{"compound": "Sr2HfMoO6", "space_group": "P21/c, no. 14", "method": "r2SCAN+U", "shortest Mo–O distance [Å]": 2.01, "shortest Hf–O distance [Å]": 2.05, "shortest Sr–O distance [Å]": 2.55}
{"compound": "K6MnS4", "space_group": "P63mc, no. 186", "method": "r2SCAN+rVV10", "shortest Mn–S distance [Å]": 2.45, "shortest K–S distance [Å]": 3.11}
{"compound": "NaFeCl3", "space_group": "P21/m, no. 11", "method": "r2SCAN+U+rVV10", "shortest Fe–Cl distance [Å]": 2.37, "shortest Na–Cl distance [Å]": 2.67}
{"compound": "BaIn3Bi2", "space_group": "C2/m, no. 12", "method": "r2SCAN+rVV10", "shortest In–Bi distance [Å]": 3.01, "shortest In–In distance [Å]": 3.12, "shortest Ba–In distance [Å]": 3.67}